First-principles data

We ran an optimally tuned hybrid (PBE-based, with a spin-orbit correction) on NiAs2S4 (space group P21/c) and found that its theoretical lowest direct band gap minus fundamental band gap from the optimally tuned hybrid is 0.37 eV.

We ran r2SCAN on InGaF6 (space group R-3) and found that its theoretical Eg is 5.53 eV.

When Al3BS2 (space group P63/mmc) is calculated with HSE06, the theoretical Eg is 1.40 eV.

When NbTeS4 (space group P21/c) (no spin) is calculated with vdW-DF3-opt2, the formation energy is -0.53 eV atom⁻¹.